First-principles data

| Compound | Symmetry | Theory | Remark | Net magnetic moment [μB per atom] |
|---|---|---|---|---|
| HfSi2P4 | R-3m | r2SCAN meta-GGA | - | 0.00 |
| orthorhombic perovskite cadmium hafnate | - | r2SCAN meta-GGA | - | 0.00 |
| NaSr4SnSe3S | Pmmn | r2SCAN meta-GGA | - | 0.00 |
| Zr2O3(OH)2 | P21/c | r2SCAN meta-GGA | - | 0.00 |
| Zr3CN2 | I4/mmm | r2SCAN meta-GGA | - | 0.00 |
| Pt2Br3F5 | P21 | rev-vdW-DF2 | - | 0.00 |
| ZrNi2Zn3 | Imm2 | r2SCAN meta-GGA | - | 0.00 |
| Sr2MnTiO6 | P4/mmm | DFT (PBEsol) | - | 0.00 |
| V16Mo16O87Te | Cm | r2SCAN+rVV10 | the magnetic order is undecided | 0.00 |
| Ni13Pd4PtIn6N4 | Pmm2 | r2SCAN meta-GGA | - | 0.00 |
| Fe3PtB | Pm-3m | r2SCAN meta-GGA | - | 1.71 |
| HoNi6Pt24Pb | P4/mmm | r2SCAN meta-GGA | 4f moments left out; the magnetic order is undecided | 0.23 |